When a film, in (100) orientation, of WRh₂Co (approximately 8 Å in thickness, {0001}-oriented in the parent hexagonal frame, copper in place of the outermost cobalt) is calculated with GAM (remark: doubtful: a missing or small moment may come from starting with too little spin, or none), the WF is 4.95 eV.
We ran N12 on the (001) surface of Fe8Al2Si [C2/m] (10.6 Å film) and found that its WF is 4.01 eV.
When ZrTiCoPd(110) [P4mm] (film 8.3 angstroms in thickness) is calculated with MS-PBEl, the WF is 3.74 eV.
We ran BLYP on La₂Ni(110) [C2/m] (film 14.0 angstroms in thickness) (remark: doubtful: the cells may differ in a second way, such as a distortion that only some of them made, so their differences needn't come from the stated change) and found that its WF is 1.45 eV.
We ran HSE06 hybrid DFT on Co₂GaGe(110) [Fm-3m] (film 6.1 angstroms in thickness) (remark: doubtful) and found that its WF is 4.32 eV.
When V₂Sn(110) [I4/mmm] (film 4.6 angstroms in thickness) is calculated with DFT-LDA, the WF is 4.70 eV.
We ran HSE06 hybrid DFT on a film, in (001) orientation, of Ca₃Ni₄In₄ (thickness: approx. 8 Å, indexing: ordered cell) (remark: doubtful: this k-mesh is coarse for a metal) and found that its WF is 3.98 eV.
When TiMn₂Ga₅(100) [I4/mmm] (film 9.5 angstroms in thickness) is calculated with GGA-PBEsol, the WF is 4.49 eV.
We ran GGA-PBEsol on HfCu₂Si₂(100) [I4/mmm] (film 7.4 angstroms in thickness) and found that its WF is 4.75 eV.
When the (010) surface of Sr2Ag2Ge [C2/c] (6.0 Å film) is calculated with GGA-PBEsol, the WF is 2.86 eV.
When the (10-10) surface of Ni2Zn2Ge [P-3m1] (6.8 Å film) is calculated with DFT-LDA, the WF is 4.62 eV.
We ran r²SCAN-L on MgIr₂In(110) [Fm-3m] (film 11.1 angstroms in thickness) and found that its WF is 4.53 eV.
We ran GGA-PBEsol on ZnRhF₆(10-10) [R-3] (film 5.8 angstroms in thickness) and found that its WF is 7.95 eV.
We ran DFT-LDA on Au₅Ag₄Al(110) [P4/mmm] (film 8.3 angstroms in thickness) and found that its WF is 4.76 eV.
We ran r2SCAN meta-GGA on substitutional hafnium on the niobium site in a sheet of triniobium octabromide (1 out of 9) (remark: doubtful) and found that its WF is 4.50 eV.
We ran rMS-RPBEl on BaIrNiCu(11-20) [R3m] (film 6.3 angstroms in thickness) and found that its WF is 3.24 eV.
When BaPdAg₂(11-20) [R-3m] (film 9.3 angstroms in thickness) is calculated with DFT-LDA, the WF is 3.40 eV.
When VGa₃(100) [I4/mmm] (film 5.5 angstroms in thickness) is calculated with DFT-LDA (remark: doubtful: the cell may not be fully relaxed), the WF is 4.52 eV.
We ran vdW-DF2 on the (100) surface of Pt4CuGa [C2/m] (5.5 Å film) and found that its WF is 5.58 eV.
We ran r2SCAN meta-GGA on a film, in (001) orientation, of RhPt₂ (~12 Å thick) and found that its WF is 5.49 eV.
When hexagonal ditantalum nitride(10-11) [P-31m] (film 13.4 angstroms in thickness) is calculated with r2SCAN meta-GGA, the WF is 3.63 eV.
We ran GGA-PBEsol on Ru₃CuAl₂(10-10) [P-3m1] (film 3.6 angstroms in thickness) and found that its WF is 4.52 eV.
When SrRuGe₃(11-20) [P6₃/mmc] (film 6.1 angstroms in thickness) is calculated with r2SCAN meta-GGA, the WF is 4.32 eV.
We ran r2SCAN meta-GGA on Co₂ZnAl₃(101) [P4/mmm] (film 5.5 angstroms in thickness) (remark: doubtful) and found that its WF is 4.12 eV.
We ran DFT-LDA on the (001) surface of FePTe [P21/c] (5.5 Å film) and found that its WF is 4.66 eV.
We ran HSE06 hybrid DFT on TiAl₃N₄(100) [I4/mmm] (film 8.2 angstroms in thickness) and found that its WF is 1.86 eV.
When CoPt₂(10-10) [P-62m] (film 12.6 angstroms in thickness) is calculated with r2SCAN meta-GGA, the WF is 5.16 eV.
We ran r²SCAN+rVV10 on InPd₄Sb₃(010) [Imm2] (film 11.2 angstroms in thickness) and found that its WF is 5.05 eV.
We ran GGA-PBEsol on a film, in (100) orientation, of NiAu₅ (~13 Å slab cut parallel to {100} of the tetragonal parent structure, with Cu occupying the outermost Au sites) and found that its WF is 4.74 eV.
We ran SG4 on NiSn(10-11) [P6/mmm] (film 11.4 angstroms in thickness) and found that its WF is 4.42 eV.
We ran vdW-DF3-opt1 on Ti₂Co₂Cu(100) [P4/mbm] (film 13.3 angstroms in thickness) and found that its WF is 4.04 eV.
When Sb₃Te₂(11-20) [R-3m] (film 10.5 angstroms in thickness) is calculated with r²SCAN+SOC, the WF is 4.76 eV.